{"formula": "β-Ga2O3(001)/TiB interface", "xc": "r2SCAN with HSE06 band edges", "remark": "this method failed its lab check", "electron injection barrier [eV]": -0.13, "hole injection barrier [eV]": 4.32}
{"formula": "cubic Co2MnGa(111) on a trigonal CaZn2P2(0001) substrate", "xc": "r2SCAN+rVV10 with HSE06 band edges", "remark": "this method failed a lab check: a barrier's change between two metals on one substrate", "electron injection barrier [eV]": 0.69, "hole injection barrier [eV]": 0.80}
{"formula": "GaP(100)/WB2 interface", "xc": "r2SCAN with HSE06 band edges", "remark": "this method failed its lab check", "electron injection barrier [eV]": 1.06, "hole injection barrier [eV]": 1.18}
{"formula": "P6/mmm HfB2(11-20) on P-1 HfZrO4(101) [baddeleyite (-101)]", "xc": "r2SCAN+rVV10 with HSE06 band edges", "remark": "this method failed a lab check: a barrier's change between two metals on one substrate", "electron injection barrier [eV]": 1.19, "hole injection barrier [eV]": 4.18}
{"formula": "Sc2O3 on top of MoTe2 monolayer", "xc": "r2SCAN with hybrid band edges", "remark": "a learned potential made the glass; this method failed its lab check", "conduction band offset ΔEc (positive if lower in the semiconductor) [eV]": 2.34, "valence band offset ΔEv (positive if lower in the insulator) [eV]": 2.064}
{"formula": "α-Co2Si(101) on a monoclinic MgMoO4(110) substrate", "xc": "r2SCAN+rVV10 with HSE06 band edges", "remark": "this method failed a lab check: a barrier's change between two metals on one substrate", "electron injection barrier [eV]": 1.37, "hole injection barrier [eV]": 3.75}
{"formula": "Si(100)/Sc3Si5 interface, with Ge segregated at the interface", "xc": "r2SCAN with HSE06 band edges", "remark": "this method failed its lab check", "electron injection barrier [eV]": 0.05, "hole injection barrier [eV]": 1.07}
{"formula": "c-BN(001)/YIr interface", "xc": "r2SCAN with HSE06 band edges", "remark": "this method failed its lab check", "electron injection barrier [eV]": 3.58, "hole injection barrier [eV]": 2.20}
{"formula": "orthorhombic CuTe(001) on an orthorhombic LaLuO3(111) substrate", "xc": "r2SCAN+rVV10 with HSE06 band edges", "remark": "this method failed a lab check: a barrier's change between two metals on one substrate", "electron injection barrier [eV]": 5.34, "hole injection barrier [eV]": 1.21}
{"formula": "Ba(110) deposited on GaN(11−20)", "xc": "r2SCAN+rVV10 with HSE06 band edges", "electron injection barrier [eV]": 1.01}
{"formula": "face-centered cubic Au(111) on a rhombohedral GeTe(11-20) substrate", "xc": "r2SCAN+rVV10 with HSE06 band edges", "remark": "this method failed a lab check: a barrier's change between two metals on one substrate", "electron injection barrier [eV]": 0.68}
{"formula": "amorphous Ti0.6Ba0.4O1.6 on GaN", "xc": "r2SCAN with hybrid band edges", "remark": "a learned potential made the glass; this method failed a lab check: barrier for electrons", "conduction band offset ΔEc (positive if lower in the semiconductor) [eV]": 1.664}
{"formula": "Ni(111) deposited on La2SiO5(100)", "xc": "r2SCAN+rVV10 with HSE06 band edges", "electron injection barrier [eV]": 2.74}
{"formula": "O-terminated diamond(110)/LaB6 interface", "xc": "r2SCAN with HSE06 band edges", "remark": "this method failed its lab check", "electron injection barrier [eV]": 1.79, "hole injection barrier [eV]": 3.50}
{"formula": "Ga2AsP(110)/BeCu interface", "xc": "r2SCAN with HSE06 band edges", "remark": "this method failed its lab check", "electron injection barrier [eV]": 0.99, "hole injection barrier [eV]": 0.81}
{"formula": "Rh2Ge on CdZnTe2(001)", "xc": "r2SCAN with HSE06 band edges", "remark": "this method failed a lab check: a barrier's change between two contacts on one III–V crystal; this method failed a lab check: a barrier's change between two nitrides or other such compounds on Si or Ge", "electron injection barrier [eV]": 0.95, "hole injection barrier [eV]": 0.53}
{"formula": "hexagonal TaSi2(10-10) on an orthorhombic KAs(001) substrate", "xc": "r2SCAN+rVV10 with HSE06 band edges", "remark": "this method failed a lab check: a barrier's change between two metals on one substrate", "electron injection barrier [eV]": 0.31, "hole injection barrier [eV]": 1.04}
{"formula": "La0.6Ta0.4O1.38N0.35 on top of GaN", "xc": "r2SCAN with hybrid band edges", "remark": "a learned potential made the glass; this method failed a lab check: barrier for electrons", "conduction band offset ΔEc (positive if lower in the semiconductor) [eV]": 1.425}
{"formula": "face-centered cubic Pd(111) on a rhombohedral KNdS2(0001) substrate", "xc": "r2SCAN+rVV10 with HSE06 band edges", "remark": "this method failed a lab check: a barrier's change between two metals on one substrate; 4f levels left out", "electron injection barrier [eV]": 2.76, "hole injection barrier [eV]": 0.31}
{"formula": "VP on Ge(111)", "xc": "r2SCAN with HSE06 band edges", "remark": "this method failed its lab check", "electron injection barrier [eV]": 0.79, "hole injection barrier [eV]": -0.13}
{"formula": "cubic YPt3(110) on an orthorhombic AlInN2(100) [wurtzite (11-20)] substrate", "xc": "r2SCAN+rVV10 with HSE06 band edges", "remark": "this method failed a lab check: a barrier's change between two metals on one substrate", "electron injection barrier [eV]": 0.96, "hole injection barrier [eV]": 1.55}
{"formula": "Zr5Ge3 on GaN(0001)", "xc": "r2SCAN with HSE06 band edges", "remark": "this method failed its lab check", "electron injection barrier [eV]": 0.80, "hole injection barrier [eV]": 2.35}
{"formula": "monoclinic Cu6Sn5(100) on a tetragonal RuIn3(101) substrate", "xc": "r2SCAN+rVV10 with HSE06 band edges", "remark": "this method failed a lab check: a barrier's change between two metals on one substrate", "electron injection barrier [eV]": 0.14, "hole injection barrier [eV]": 0.42}
{"formula": "AlN(000-1)/Y5Ge3 interface", "xc": "r2SCAN with HSE06 band edges", "remark": "this method failed its lab check", "electron injection barrier [eV]": 2.43, "hole injection barrier [eV]": 3.17}
{"formula": "Hf0.9La0.1O1.95 on top of Si3Ge", "xc": "r2SCAN with hybrid band edges", "remark": "a learned potential made the glass; this method failed its lab check", "conduction band offset ΔEc (positive if lower in the semiconductor) [eV]": 1.855, "valence band offset ΔEv (positive if lower in the insulator) [eV]": 3.307}
{"formula": "AlN(0001)/YH2 interface", "xc": "r2SCAN with HSE06 band edges", "remark": "this method failed its lab check", "electron injection barrier [eV]": 1.41, "hole injection barrier [eV]": 4.20}
{"formula": "Sb(0001) on SnO2(110) (rutile structure)", "xc": "r2SCAN+rVV10 with HSE06 band edges", "electron injection barrier [eV]": -0.57}
{"formula": "La on 3C-SiC(110)", "xc": "r2SCAN with HSE06 band edges", "remark": "this method failed its lab check", "electron injection barrier [eV]": 0.59, "hole injection barrier [eV]": 1.64}
{"formula": "R-3m LiPb(11-20) on Fd-3m La2Zr2O7(110)", "xc": "r2SCAN+rVV10 with HSE06 band edges", "remark": "this method failed a lab check: a barrier's change between two metals on one substrate", "electron injection barrier [eV]": 1.71, "hole injection barrier [eV]": 3.84}
{"formula": "Pb(111) deposited on NaF(001)", "xc": "r2SCAN+rVV10 with HSE06 band edges", "electron injection barrier [eV]": 3.83}
{"formula": "tetragonal TiAl3(112) on a cubic La2Hf2O7(110) substrate", "xc": "r2SCAN+rVV10 with HSE06 band edges", "remark": "this method failed a lab check: a barrier's change between two metals on one substrate", "electron injection barrier [eV]": 2.06, "hole injection barrier [eV]": 3.85}
{"formula": "β-Ga2O3(100)/Hf2Ni interface", "xc": "r2SCAN with HSE06 band edges", "remark": "this method failed its lab check", "electron injection barrier [eV]": 0.02, "hole injection barrier [eV]": 4.17}